First-principles data

Task: estimate the r2SCAN meta-GGA result for Ta replacing Zr in D023 ZrAl3 [I4/mmm] (Ta doping level: 12.5%).
Answer: lattice parameter a 3.980 Å, c-axis lattice parameter 17.15 Å, average of the 12 shortest interatomic distances from the doping site 2.862 Å and volumetric strain based on volume per atom -1.290 %